Relaxed structures from a DFT study of SiMe4 adsorbed on bare rutile SnO2(110)

They can include metastable forms and reference structures, such as a clean host or a free molecule. Learned potentials proposed many of the starting structures, and made any amorphous part.

A slab (C4H12O96SiSn48), relaxed in r2SCAN+rVV10 with the first 72 atoms held:
161
Lattice="11.7086 0 0 4.0184 10.9974 0 0 0 34" pbc="T T F"
O 7.163 0.916 5
O 9.784 2.749 5
O 12.405 4.582 5
O 3.318 6.415 5
O 5.939 8.248 5
O 8.56 10.081 5
Sn 5.852 0 6.164
Sn 8.473 1.833 6.164
Sn 11.095 3.666 6.164
Sn 13.716 5.498 6.164
Sn 4.628 7.331 6.164
Sn 7.25 9.164 6.164
O 9.682 0.104 6.285
O 4.644 1.728 6.286
O 12.303 1.937 6.285
O 7.265 3.561 6.286
O 3.216 3.77 6.285
O 9.886 5.394 6.286
O 5.837 5.603 6.285
O 12.507 7.226 6.286
O 8.458 7.436 6.285
O 3.42 9.059 6.286
O 11.079 9.269 6.285
O 6.041 10.892 6.286
Sn 11.706 0 6.57
Sn 2.619 1.833 6.57
Sn 5.24 3.666 6.57
Sn 7.861 5.498 6.57
Sn 10.482 7.331 6.57
Sn 13.104 9.164 6.57
O 7.163 0.916 7.616
O 9.784 2.749 7.616
O 12.405 4.582 7.616
O 3.318 6.415 7.616
O 5.939 8.248 7.616
O 8.56 10.08 7.616
O 11.706 0 8.556
O 2.619 1.833 8.556
O 5.24 3.666 8.556
O 7.861 5.499 8.556
O 10.482 7.332 8.556
O 13.103 9.165 8.556
Sn 7.163 0.916 9.634
Sn 9.784 2.749 9.634
Sn 12.405 4.582 9.634
Sn 3.317 6.415 9.634
Sn 5.939 8.248 9.634
Sn 8.56 10.081 9.634
O 9.226 0.756 9.745
O 5.099 1.077 9.744
O 11.848 2.589 9.745
O 7.72 2.91 9.744
O 2.76 4.421 9.745
O 10.341 4.743 9.744
O 5.381 6.254 9.745
O 12.962 6.576 9.744
O 8.002 8.087 9.745
O 3.875 8.409 9.744
O 10.623 9.92 9.745
O 6.496 10.242 9.744
Sn 1.308 0.916 9.898
Sn 3.929 2.749 9.898
Sn 6.551 4.582 9.898
Sn 9.172 6.415 9.898
Sn 11.793 8.248 9.898
Sn 14.414 10.081 9.898
O 11.706 0 11.166
O 2.619 1.833 11.166
O 5.24 3.666 11.166
O 7.861 5.498 11.166
O 10.482 7.331 11.166
O 13.104 9.164 11.166
O 7.17 0.922 11.727
O 9.776 2.745 11.727
O 12.398 4.579 11.716
O 3.318 6.417 11.716
O 5.937 8.248 11.716
O 8.565 10.086 11.716
Sn 5.857 0.005 12.994
Sn 8.472 1.834 13.023
Sn 11.088 3.662 12.994
Sn 13.713 5.498 12.975
Sn 4.627 7.332 12.983
Sn 7.25 9.166 12.975
O 4.681 1.675 13.144
O 12.264 1.992 13.143
O 3.174 3.828 13.134
O 9.923 5.341 13.144
O 5.795 5.662 13.137
O 12.546 7.17 13.135
O 8.418 7.494 13.134
O 3.459 9.003 13.137
O 11.041 9.324 13.143
O 6.08 10.837 13.135
Sn -0.001 0 13.246
O 9.645 0.157 13.154
Sn 2.618 1.834 13.247
O 7.3 3.51 13.155
Sn 5.237 3.667 13.246
Sn 7.86 5.502 13.246
Sn 10.482 7.332 13.248
Sn 13.103 9.163 13.246
O 7.151 0.909 14.348
O 9.794 2.757 14.348
O 12.415 4.59 14.318
O 3.317 6.417 14.327
O 5.937 8.249 14.327
O 8.549 10.074 14.318
O 2.618 1.834 15.266
O 5.213 3.693 15.264
O 7.845 5.533 15.265
O 10.481 7.333 15.266
O 13.117 9.133 15.265
O 4.041 10.974 15.265
Sn 12.414 4.591 16.297
Sn 3.319 6.419 16.308
Sn 5.934 8.247 16.308
Sn 8.548 10.075 16.296
Sn 7.152 0.912 16.355
Sn 9.791 2.757 16.355
O 9.191 0.806 16.514
O 7.752 2.864 16.511
O 5.111 1.011 16.561
O 11.832 2.657 16.561
O 2.73 4.484 16.615
O 10.398 4.709 16.562
O 5.342 6.31 16.621
O 13.008 6.529 16.614
O 7.954 8.137 16.615
O 3.911 8.356 16.622
O 10.564 9.957 16.56
O 6.524 10.183 16.614
Sn 1.306 0.925 16.711
Sn 3.929 2.744 16.711
Sn 6.554 4.576 16.686
Sn 9.176 6.414 16.711
Sn 11.785 8.253 16.711
Sn 14.407 10.09 16.685
O 11.663 0.048 17.878
O 2.617 1.835 17.888
O 5.282 3.618 17.878
O 7.891 5.442 17.878
O 10.481 7.334 17.888
O 13.071 9.223 17.878
H 7.816 0.22 18.606
H 6.744 1.772 18.613
H 10.215 1.898 18.613
H 9.122 3.434 18.617
C 7.239 0.966 19.176
C 9.707 2.692 19.183
H 6.449 0.417 19.692
H 10.489 3.247 19.704
Si 8.482 1.812 20.323
H 13.892 10.806 20.623
H 7.091 3.805 20.703
C 9.385 0.514 21.301
C 7.591 3.081 21.351
H 10.153 0.957 21.938
H 12.72 10.947 21.94
H 6.834 2.617 21.986
H 8.284 3.627 21.995

A slab (C4H12O96SiSn48), relaxed in r2SCAN+rVV10 with the first 72 atoms held:
161
Lattice="11.7086 0 0 4.0184 10.9974 0 0 0 34" pbc="T T F"
O 7.163 0.916 5
O 9.784 2.749 5
O 12.405 4.582 5
O 3.318 6.415 5
O 5.939 8.248 5
O 8.56 10.081 5
Sn 5.852 0 6.164
Sn 8.473 1.833 6.164
Sn 11.095 3.666 6.164
Sn 13.716 5.498 6.164
Sn 4.628 7.331 6.164
Sn 7.25 9.164 6.164
O 9.682 0.104 6.285
O 4.644 1.728 6.286
O 12.303 1.937 6.285
O 7.265 3.561 6.286
O 3.216 3.77 6.285
O 9.886 5.394 6.286
O 5.837 5.603 6.285
O 12.507 7.226 6.286
O 8.458 7.436 6.285
O 3.42 9.059 6.286
O 11.079 9.269 6.285
O 6.041 10.892 6.286
Sn 11.706 0 6.57
Sn 2.619 1.833 6.57
Sn 5.24 3.666 6.57
Sn 7.861 5.498 6.57
Sn 10.482 7.331 6.57
Sn 13.104 9.164 6.57
O 7.163 0.916 7.616
O 9.784 2.749 7.616
O 12.405 4.582 7.616
O 3.318 6.415 7.616
O 5.939 8.248 7.616
O 8.56 10.08 7.616
O 11.706 0 8.556
O 2.619 1.833 8.556
O 5.24 3.666 8.556
O 7.861 5.499 8.556
O 10.482 7.332 8.556
O 13.103 9.165 8.556
Sn 7.163 0.916 9.634
Sn 9.784 2.749 9.634
Sn 12.405 4.582 9.634
Sn 3.317 6.415 9.634
Sn 5.939 8.248 9.634
Sn 8.56 10.081 9.634
O 9.226 0.756 9.745
O 5.099 1.077 9.744
O 11.848 2.589 9.745
O 7.72 2.91 9.744
O 2.76 4.421 9.745
O 10.341 4.743 9.744
O 5.381 6.254 9.745
O 12.962 6.576 9.744
O 8.002 8.087 9.745
O 3.875 8.409 9.744
O 10.623 9.92 9.745
O 6.496 10.242 9.744
Sn 1.308 0.916 9.898
Sn 3.929 2.749 9.898
Sn 6.551 4.582 9.898
Sn 9.172 6.415 9.898
Sn 11.793 8.248 9.898
Sn 14.414 10.081 9.898
O 11.706 0 11.166
O 2.619 1.833 11.166
O 5.24 3.666 11.166
O 7.861 5.498 11.166
O 10.482 7.331 11.166
O 13.104 9.164 11.166
O 7.163 0.917 11.716
O 9.782 2.749 11.716
O 12.411 4.587 11.717
O 3.324 6.421 11.727
O 5.931 8.243 11.727
O 8.553 10.077 11.717
Sn 5.85 -0.001 12.975
Sn 8.473 1.833 12.984
Sn 11.095 3.667 12.975
Sn 2.013 5.503 12.994
Sn 4.628 7.332 13.023
Sn 7.243 9.161 12.994
O 9.641 0.163 13.137
O 4.683 1.671 13.135
O 12.263 1.995 13.134
O 7.305 3.504 13.137
O 3.177 3.825 13.143
O 9.926 5.338 13.135
O 12.544 7.173 13.144
O 8.42 7.49 13.143
O 11.038 9.326 13.134
O 6.078 10.839 13.144
Sn 11.706 0.003 13.246
Sn 2.619 1.833 13.248
Sn 5.24 3.664 13.246
Sn 7.863 5.498 13.246
O 5.8 5.655 13.155
Sn 10.482 7.332 13.248
O 3.455 9.008 13.155
Sn 13.101 9.166 13.246
O 7.163 0.917 14.327
O 9.783 2.749 14.327
O 12.394 4.575 14.318
O 3.307 6.408 14.349
O 5.949 8.255 14.349
O 8.57 10.088 14.318
O 11.691 0.034 15.265
O 2.618 1.834 15.266
O 5.254 3.634 15.265
O 7.886 5.475 15.265
O 10.482 7.333 15.266
O 13.077 9.191 15.265
Sn 7.165 0.919 16.308
Sn 9.78 2.748 16.308
Sn 12.394 4.575 16.297
Sn 8.57 10.089 16.297
Sn 3.308 6.41 16.355
Sn 5.947 8.255 16.355
O 5.347 6.303 16.514
O 3.908 8.361 16.513
O 9.188 0.81 16.622
O 5.145 1.03 16.614
O 11.8 2.637 16.615
O 7.757 2.857 16.621
O 2.701 4.458 16.563
O 10.37 4.683 16.614
O 12.975 6.51 16.561
O 7.988 8.155 16.562
O 10.594 9.982 16.615
O 6.554 10.207 16.561
Sn 1.314 0.914 16.711
Sn 3.923 2.753 16.711
Sn 6.545 4.59 16.686
Sn 9.17 6.423 16.711
Sn 11.793 8.242 16.711
Sn 14.419 10.074 16.686
O 2.619 1.833 17.889
O 5.209 3.723 17.879
O 7.818 5.547 17.879
O 10.482 7.332 17.889
O 13.146 9.117 17.878
O 4.046 10.941 17.878
H 3.975 5.729 18.617
H 2.891 7.271 18.611
H 6.358 7.395 18.616
H 5.282 8.943 18.61
C 3.392 6.473 19.182
C 5.859 8.199 19.181
H 2.605 5.922 19.7
H 6.647 8.749 19.698
Si 4.62 7.345 20.325
H 14.931 9.344 20.644
H 6.014 5.352 20.692
C 5.512 6.07 21.344
C 3.718 8.636 21.314
H 4.82 5.519 21.984
H 6.268 6.531 21.983
H 14.663 8.186 21.953
H 4.403 9.198 21.952

A slab (C4H12O96SiSn48), relaxed in r2SCAN+rVV10 with the first 72 atoms held:
161
Lattice="11.7086 0 0 4.0184 10.9974 0 0 0 34" pbc="T T F"
O 7.163 0.916 5
O 9.784 2.749 5
O 12.405 4.582 5
O 3.318 6.415 5
O 5.939 8.248 5
O 8.56 10.081 5
Sn 5.852 0 6.164
Sn 8.473 1.833 6.164
Sn 11.095 3.666 6.164
Sn 13.716 5.498 6.164
Sn 4.628 7.331 6.164
Sn 7.25 9.164 6.164
O 9.682 0.104 6.285
O 4.644 1.728 6.286
O 12.303 1.937 6.285
O 7.265 3.561 6.286
O 3.216 3.77 6.285
O 9.886 5.394 6.286
O 5.837 5.603 6.285
O 12.507 7.226 6.286
O 8.458 7.436 6.285
O 3.42 9.059 6.286
O 11.079 9.269 6.285
O 6.041 10.892 6.286
Sn 11.706 0 6.57
Sn 2.619 1.833 6.57
Sn 5.24 3.666 6.57
Sn 7.861 5.498 6.57
Sn 10.482 7.331 6.57
Sn 13.104 9.164 6.57
O 7.163 0.916 7.616
O 9.784 2.749 7.616
O 12.405 4.582 7.616
O 3.318 6.415 7.616
O 5.939 8.248 7.616
O 8.56 10.08 7.616
O 11.706 0 8.556
O 2.619 1.833 8.556
O 5.24 3.666 8.556
O 7.861 5.499 8.556
O 10.482 7.332 8.556
O 13.103 9.165 8.556
Sn 7.163 0.916 9.634
Sn 9.784 2.749 9.634
Sn 12.405 4.582 9.634
Sn 3.317 6.415 9.634
Sn 5.939 8.248 9.634
Sn 8.56 10.081 9.634
O 9.226 0.756 9.745
O 5.099 1.077 9.744
O 11.848 2.589 9.745
O 7.72 2.91 9.744
O 2.76 4.421 9.745
O 10.341 4.743 9.744
O 5.381 6.254 9.745
O 12.962 6.576 9.744
O 8.002 8.087 9.745
O 3.875 8.409 9.744
O 10.623 9.92 9.745
O 6.496 10.242 9.744
Sn 1.308 0.916 9.898
Sn 3.929 2.749 9.898
Sn 6.551 4.582 9.898
Sn 9.172 6.415 9.898
Sn 11.793 8.248 9.898
Sn 14.414 10.081 9.898
O 11.706 0 11.166
O 2.619 1.833 11.166
O 5.24 3.666 11.166
O 7.861 5.498 11.166
O 10.482 7.331 11.166
O 13.104 9.164 11.166
O 7.174 0.903 11.729
O 9.796 2.732 11.728
O 12.413 4.568 11.73
O 3.304 6.434 11.729
O 5.924 8.27 11.727
O 8.546 10.099 11.729
Sn 5.851 0 12.997
Sn 8.471 1.834 12.992
Sn 11.094 3.669 12.993
Sn 13.715 5.5 12.999
Sn 4.625 7.33 12.989
Sn 7.252 9.166 12.99
O 3.184 3.834 13.149
O 11.03 9.32 13.15
Sn 11.705 0.001 13.248
O 9.653 0.155 13.22
O 4.691 1.679 13.156
Sn 2.634 1.846 13.217
O 12.265 1.982 13.22
O 7.306 3.506 13.167
O 9.923 5.336 13.167
O 5.797 5.663 13.158
O 12.537 7.165 13.158
O 8.415 7.494 13.158
O 3.456 9.017 13.225
Sn 13.086 9.155 13.22
O 6.069 10.844 13.226
Sn 5.246 3.672 13.259
Sn 7.859 5.501 13.254
Sn 10.474 7.328 13.259
O 7.173 0.905 14.348
O 9.791 2.739 14.338
O 5.936 8.251 14.331
O 12.412 4.567 14.351
O 3.314 6.426 14.353
O 8.551 10.087 14.353
O 2.684 1.893 15.247
O 13.029 9.124 15.25
O 5.248 3.684 15.297
O 7.851 5.513 15.29
O 10.461 7.332 15.298
O 11.701 0.008 15.437
Sn 7.158 0.912 16.333
Sn 9.77 2.766 16.315
Sn 12.411 4.582 16.337
Sn 3.309 6.42 16.342
Sn 5.952 8.225 16.303
Sn 8.561 10.087 16.343
Sn 1.423 1.006 16.561
O 5.129 1.032 16.637
O 7.76 2.843 16.621
O 10.39 4.681 16.624
O 12.993 6.53 16.639
O 3.911 8.413 16.645
Sn 14.293 10.009 16.568
O 6.482 10.209 16.645
O 9.231 0.794 16.655
O 11.807 2.592 16.668
O 2.724 4.471 16.656
Sn 6.56 4.591 16.743
O 5.327 6.32 16.659
Sn 9.161 6.409 16.744
O 7.956 8.159 16.661
O 10.592 9.972 16.657
Sn 3.978 2.786 16.761
Sn 11.745 8.216 16.762
O 2.611 1.825 17.898
O 5.272 3.674 17.948
O 7.873 5.482 17.925
O 10.463 7.307 17.948
O 13.117 9.165 17.902
O 11.634 0.009 18.545
H 5.54 9.673 18.65
H 9.023 2.162 18.821
H 10.494 3.208 18.812
H 3.948 9.01 19.175
C 4.615 9.87 19.185
C 9.947 2.423 19.338
Si 10.986 0.976 19.869
H 1.503 1.996 20.035
H 13.277 10.258 20.141
H 4.884 10.12 20.21
H 9.622 2.897 20.271
C 0.76 1.651 20.761
C 13.92 10.815 20.83
H 1.246 0.939 21.43
H 12.16 2.507 21.367
H 14.473 10.093 21.433
H 9.264 0.392 21.506
